Calculated properties

Tl₃H₂F [No. 139] by r2SCAN meta-GGA → wavenumber of the lowest-lying optical phonon at the Brillouin zone centre (negative if imaginary) -440.2 cm-1
Hf₅Si [No. 155] by HSE12s → wavenumber of the lowest-lying optical phonon at the Brillouin zone centre (negative if imaginary) 30.04 cm-1
BaMg2Zn2 [I4/mmm] by DFT (PBEsol) → wavenumber of the lowest-lying optical phonon at the Brillouin zone centre (negative if imaginary) 94.88 cm-1, ab-plane electron-phonon resistivity at 300 K 23.11 μΩ cm, ρph(300 K) along c 27.19 μΩ cm, e-ph coupling constant 0.538, mean free path of electrons at 300 K 5.390 nm
PdNi₂Al [No. 123], at 5 gigapascals by EAM (force field) → wavenumber of the lowest-lying optical phonon at the Brillouin zone centre (negative if imaginary) 140.6 cm-1